DFT results

Compound  Case  Functional  Remark  Oxygen-17 quadrupolar coupling C_Q [MHz]
amorphous InGaZnO4  O atom (bonded to 1 In and 3 Zn at 2.00 to 2.23 Å), quenched sample no. 6, free of defects  HSE06 on r2SCAN geometries  such values missed their lab check; a learned potential made the glass  3.10